- amorphous phase of In-Ga-Zn-O with 1:1:4 cation stoichiometry, Zn atom (bonded to 4 O; 3.24 Å from the defect) at interstitial H (charge -1; as H on metal; nearest metals In at 1.8 Å, In at 2.1 Å, Zn at 2.2 Å, Zn at 2.4 Å and Zn at 3.2 Å): LAK on r²SCAN geometries (remark: such values missed their lab check; a learned potential made the glass; usually not the lowest form at this charge) ⁶⁷Zn quadrupole coupling C_Q (eQV_zz/h) -17.5 MHz
- an O dangling bond (backed by one Si) with Cl in place of the O near the interface of SiO2 on Si0.75Ge0.25(110) strained to Si, 5.8 Å into the amorphous SiO2 from interface 1: r²SCAN (remark: one site in one model; not checked against measurements) passivation reaction energy (negative if exothermic) exchanging atoms with Cl2 molecules and O2 molecules at a Fermi level at mid-gap of Si0.75Ge0.25 -0.16 eV
- SiH3SiH2SiH2 adsorbed on Si-terminated tetragonal MoSi2(112) precovered with 3.6 (Cp) per nm², in-plane cell area 1.65 nm²: rev-vdW-DF2 (remark: this method missed its lab check on clean surfaces; the layer rearranges into a higher form than its reference, and a lower one may exist; the search may have missed a lower arrangement of the layer; the clean surface's cell may differ in width) E_ads − E_ads(clean surface), positive if weaker 0.95 eV
- adsorbate-free Pt (111) facet, O atom (in CO; bonded to C) of the adsorbed product of the step CoCp(CO)2 → Co(C5H5)(CO)* + CO*, adsorption density 0.94 nm⁻²: r²SCAN+rVV10 (remark: not fully relaxed in its magnetic state; the product may have lower forms) bonded O–C distance 1.17 Å, vertical position with respect to the top non-H surface atom prior to adsorption 2.8 Å
- In-Zn-O in the amorphous phase (In:Zn at. ratio 5:1), In atom (bonded to 6 O; 2.70 Å from the defect) at an O vacancy (charge +2; the missing O was bonded to 3 In; nearest metals In at 2.2 Å, In at 2.4 Å, In at 2.7 Å, Zn at 2.9 Å and In at 3.4 Å): LAK on r²SCAN geometries (remark: such values missed their lab check, which had only other elements; a learned potential made the glass) ¹¹⁵In C_Q -248 MHz
- bare (111)-oriented Rh, band of the scissor of CH2 bonded to C and Rh (mixed with the antisymmetric deformation of CH3 bonded to C; one mode per cell) at the reacting site after the step ZnEt2 → ZnEt* + Et*, in-plane cell area of 1.0 nm²: r²SCAN+rVV10 (remark: the product may have lower forms) proportion of the band due to the named motion 53 %
- aqueous [ReO3(C3H3O4)(H2O)2], distorted octahedral, singlet, ligand bound by 1 carboxyl O, protonated at carboxyl O; ligand, in any protonation state: malonate: B3LYP-D4/C-PCM with no outer waters O–H distance for the bond involving the most positive hydrogen atom 0.978 Å, zero-point energy (ZPE) 336.4 kJ/mol, Re coordination number 6
- 1T-hafnium(IV) sulfide (P-3m1, No. 164), Pt in an interstitial position (Pt_i): HSE06 (remark: a lower state may be missing; a further charge may be stable; this method missed its lab check) lowest charge state that is stable 0.00 e